Task: estimate the HSE06 on r2SCAN geometries result for an O atom (bonded to 1 Ga and 2 Zn; 2.93 Å from the defect) at an O vacancy holding one H (charge +1; as H on metal; the missing O was bonded to 1 Ga and 2 Zn; nearest metals Ga at 1.8 Å, Zn at 1.9 Å, Zn at 2.4 Å, Zn at 3.3 Å and Zn at 3.4 Å) in amorphous Ga-Zn oxide (Ga:Zn = 1:2) (remark: such values missed their lab check; a learned potential made the glass; the sign means little, as η is near 1).
Answer: nuclear quadrupole coupling constant C_Q of ¹⁷O 3.85 MHz

Task: estimate the transition-state theory with Eckart tunneling on ωB97M-V//ωB97X-D3(BJ) result for the gas-phase protolysis Rh(MeCp)(chd) + HBr → Rh(chd)Br + MeCpH (MeCpH: 1-methylcyclopentadiene, chd: 1,3-cyclohexadiene) (remark: this method missed its lab check on rates; a lower saddle may exist).
Answer: high-pressure-limit log₁₀(reaction efficiency per collision) at 100 °C -14.1, high-pressure-limit log₁₀(reaction efficiency per collision) at 200 °C -12.1, high-pressure-limit log₁₀(reaction efficiency per collision) at 300 °C -10.8 and high-pressure-limit log₁₀(reaction efficiency per collision) at 400 °C -9.8

Q: What does HISS give for a C substitutional on O (CO) in MgO [No. 225] (N↑ − N↓ equivalent to 1 μB at q = +3 and 2 μB at q = +2, higher-lying local minimum at q = +2) (remark: it has rearranged away from the named sites; one charge is never the lowest (negative U); from an extrapolated curve; such barriers missed their lab check, and real ones can be far lower)?
A: The classical electron-capture energy barrier from the crossing of the configuration-coordinate curves, initial charge +3 is 0.40 eV.

Task: estimate the HSE06 result for a F–Y defect pair (FO–YHf) in monoclinic HfO₂ (charge +1, spin 1/2, on the O site with 3 Hf at a mean 2.08 Å, about C1 symmetry, nucleus: O with 3 Hf at 2.06 to 2.17 Å, 2.51 Å from the atom with the most spin).
Answer: ¹⁷O Fermi contact term -29.4 MHz, anisotropic ¹⁷O hyperfine coupling constant b (A∥ = a + 2b) -29.2 MHz, electric quadrupole interaction constant eQV_zz/h of O-17 -2.83 MHz, electric field gradient asymmetry parameter 0.38, net spin within the atom's Voronoi cell 0.176 electrons and s contribution to the site's PAW-sphere spin magnetisation 0.005 electrons

Q: What does RPBE give for threefold-coordinated Si atom bonded to two Si and one O, close to the HfO₂/Si(001) interface (0.6 Å into the Si from interface 2, the lower (001) face of Si against HfO2, total charge 0, reaction: among the atoms of Si-F + H2O, a step that breaks Si-F, Hf-O, O-Hf, Hf-O and O-H and forms Si-O, O-Hf, O-H, Hf-F and Hf-O) (remark: one path at one site in one model; an end point may not be fully relaxed; the products have a lower arrangement; not checked against measurements)?
A: The final-state energy EFS measured from the neutral passivated site and gas-phase H₂O at infinite separation is 1.29 eV.

Q: What does PBEsol give for the band of the Si-N stretch of NH2 bonded to Si (mixed with the motion of the slab's own bonds; 4 modes per cell) at the reacting site after the step Mo(CO)6 → Mo(CO)5* + CO on β-phase Si₃N₄ (0001) surface with areal densities of 6.0 NH₂/nm² and 6.0 NH/nm² (1.5 nm² surface cell) (remark: the product may have lower forms)?
A: The average interatomic distance in the bonds that stretch is 1.731 angstrom.

Q: What does r2SCAN + transition-state theory with a kT/h prefactor give for a Si dangling bond (backed by one Ge, one O and one Si) near the interface of SiO2 on Si0.5Ge0.5(001) strained to Si (0.7 Å into the Si0.5Ge0.5 from interface 2, total charge 0, reaction: Si-H + H′2 → Si-H′ + HH′) (remark: one path at one site in one model; the products have a lower arrangement; the same calculation in HSE06 missed its lab check)?
A: The log10(k_rev/s⁻¹) with zero-point energy correction at 125 °C is -4.0 and the log10(k_rev/s⁻¹) with zero-point energy correction at 400 °C is 3.1.

Q: What does DD-r2SCAN give for an O vacancy (VO) in θ-Al₂O₃ (at the O site with 3 Al neighbors (average distance 1.83 Å), spin moment 1 μB in the +1 charge state and 0 μB in the 0 charge state, with the 0 charge state in a metastable structure) (remark: one charge is never the lowest (negative U); such values missed their lab check)?
A: The emission linewidth at 0 K for electron capture by the +1 charge state is 0.71 eV and the PL FWHM (0 K, hole capture, initial charge 0) is 0.76 eV.

Q: What does HSE06 on r2SCAN+rVV10 geometries give for HfO₂ (polar orthorhombic Pca2₁) doped with Mg on 6.25% of the cation sublattice and charge-balanced by vacancies on 3.12% of O sites (lattice-matched to the polar phase's (001) plane under -2% biaxial strain, own minimum-energy orientation, cation disorder from a single Hf₃₀Mg₂O₆₂ SQS) (remark: not checked against measurements)?
A: The theoretical energy band gap (counting any defect levels) is 5.43 eV.

Task: estimate the r2SCAN result for vacancy-mediated migration of Re in TiB₂ [No. 191] (Ti-site substitutional–vacancy pair, vacancy also on the Ti site) (remark: not checked against measurements; may not be converged with the cell's size).
Answer: vacancy–solute binding energy, positive for attraction 0.81 eV

Q: What does ωB97X-D3(BJ) give for the reaction of RhF₆ with PH₃ to form Rh(PH₂)F₅ and HF in the gas phase?
A: The length of the new hydrogen–fluorine bond in the second reaction product is 0.93 angstrom and the BO_Mayer(H–F) of the new bond in product 2 is 0.97.

Task: estimate the rev-vdW-DF2 result for HfSSe(S-Hf-Se)/HfSe₂ in AbC CbA stacking, HfSSe on top and its atoms listed from the bottom (stacking listed bottom to top, anions in uppercase, layers strained to a common in-plane lattice constant) (remark: not checked against measurements).
Answer: potential step (top vacuum minus bottom vacuum) -51.6 mV

Task: estimate the HSE06 result for a Sb substitutional on Zn (SbZn) in wurtzite ZnO (spin magnetic moments of 1 and 0 μB in charge states +2 and +1, respectively) (remark: one charge is never the lowest (negative U)).
Answer: (+1/+2) charge transition level above the VBM 1.38 eV and (+1/+2) charge transition level below the CBM 1.17 eV

Q: What does ωB97X-D3(BJ) give for the gas-phase abstraction Ru(cod)(CO)3 + NH2 → Ru(cyclo[CH2CH2CHCHCH2CHCHCH])(CO)3 + NH3 (cod: 1,5-cyclooctadiene)?
A: The q_Ru (Hirshfeld, product 1) is 0.29 e, the length of the new nitrogen–hydrogen bond in the second reaction product is 1.01 angstrom, the BO_Mayer(N–H) of the new bond in product 2 is 1.00 and the Hirshfeld partial charge q(N) in the second product is -0.33 e.

Q: What does optB88-vdW//rev-vdW-DF2 give for I elimination from adsorbed SiH₂I₂ to adsorbed SiH₂I on Si-terminated IrSi(011) (lattice axes b < a < c) carrying 8.9 Cl/nm² (supercell area of 1.57 nm²) (remark: the same calculation in rev-vdW-DF2 missed its lab check on clean surfaces' barriers; DFT didn't follow the whole path)?
A: The reverse Ea relative to isolated adsorbed products is 1.92 eV.

Task: estimate the PBEsol result for the tetragonal (P42/nmc) phase of HfO₂ doped with Lu on 6.25% of cation sites, with 1.56% of the O sites vacant for charge compensation (lattice-matched to the polar phase's (001) plane under -2% biaxial strain, own minimum-energy orientation, cation disorder from a single Hf₃₀Lu₂O₆₃ SQS) (remark: not checked against measurements).
Answer: theoretical energy band gap (counting any defect levels) 4.15 eV

Task: estimate the HISS result for V_O with 2 added H near the m-HfO₂(001)/a-SiO₂ interface (distance to interface 1 = 5.9 Å, in m-HfO₂) (remark: one site in one model; an unsure charge correction; its depth differs with its charge; not checked against measurements).
Answer: binding energy (positive if bound) relative to 2 free H atoms (Fermi level at the CBM of monoclinic HfO2) 6.46 eV

Task: estimate the r2SCAN+rVV10 on r2SCAN geometries result for one W atom inserted into an a-C:H network containing 36% hydrogen (averaged over the lowest-energy site in each cell) (remark: not checked against measurements; the glass is a bond-switching model; an electronic state is unsure).
Answer: (0/+1) charge transition level above the VBM 0.12 eV

Task: estimate the HSE06 on r2SCAN geometries result for bulk GaP (F-43m) in which Sn substitutes for 6.25% of the Ga (N_Sn = 1.5×10²¹ cm⁻³) (neutral dopants arranged periodically, fixed undoped r2SCAN cell, without spin-orbit interaction) (remark: not checked against measurements; the sampled k-points may miss some valleys).
Answer: height of the Fermi level above the conduction band bottom 0.327 eV

Q: What does LAK on r2SCAN geometries give for an O atom (bonded to 3 In; to 4 In without the defect; 2.21 Å from the defect) at an O vacancy (charge +2; the missing O was bonded to 1 In, 1 Ga and 1 Zn; nearest metals In at 2.1 Å, Ga at 2.1 Å, Zn at 2.4 Å, In at 3.2 Å and Ga at 3.3 Å) in a-In–Ga–Zn–O with cation ratio In:Ga:Zn = 3:1:1 (remark: such values missed their lab check; a learned potential made the glass)?
A: The nuclear quadrupole coupling constant C_Q of ¹⁷O is 4.89 MHz.

Q: What does transition-state theory on r2SCAN+rVV10 give for the reaction Ta-N + H2S → Ta-SH + H-N of one molecule with one Ta-N bond in non-crystalline Ta₃N₅ (one representative bond of length 2.09 Å between the attacked Ta (bound to 5 N) and the departing N (bound to 4 Ta, at 97°, 99° and 148° to the bond)) (remark: not checked against measurements; a learned potential made the glass; other bonds change too; may be several orders of magnitude too high; the search is unsure in glasses with a metal; the attacked bond doesn't fully break; no tunnelling or back reaction)?
A: The log₁₀ k (k in s⁻¹, from the reactant complex, 25 °C) is 8.0 and the log₁₀ k_eff (effective rate per bond in s⁻¹, equilibrium with 1 bar gas, 25 °C) is -28.1.

Q: What does r2SCAN ΔSCF on r2SCAN+rVV10 geometries give for an N atom (bonded to 2 C and P; one of 3 alike) of intact adsorbed P(NMe2)3 on clean Cu(111) surface (surface coverage 1.14 nm⁻²) (remark: not checked against measurements)?
A: The initial-state part of the N 1s shift (relative to N bonded to 2 C and P in gaseous P(NMe2)3, after adding the adsorbate-free surface's work function) is 2.07 eV.

Q: What does rev-vdW-DF2 give for NiCl/CH₃-covered δ-Ni₂Si(100) (b < a < c, Ni-terminated, 7.6 CH₃/nm²) (supercell area of 1.05 nm²) (remark: the surface itself rearranges; the layer rearranges into a higher form than its reference, and a lower one may exist; the search may have missed a lower arrangement of the layer)?
A: The net Bader charge of the adsorbate is -0.32 e, the ΔWF on adsorption is 0.29 eV and the highest harmonic wavenumber of the adsorbate is 357 cm^-1.

Q: What does LC-ωPBE-D3(BJ)/SMD//B3LYP-D4 give for the aqueous cleavage of the Ge-O bond of Ge(SiH3)3-OH (a cluster model of SiGe) by HF (3 further explicit waters, etchant at 1 mol/L, direct path with no adduct) (remark: this method missed its lab check)?
A: The Gibbs free energy of activation ΔG‡ at 25 °C for the greatest climb from the reactants or any previously reached minimum is 67.2 kJ/mol and the log10 of the per-bond transition state theory rate in s⁻¹ at 25 °C in 1 M etchant is 1.0.